Computed values

Cs6Mn2O5 (P42/mnm, tetragonal)
functional: PBE+U
highest spin moment of any atom: 4.430 Bohr magnetons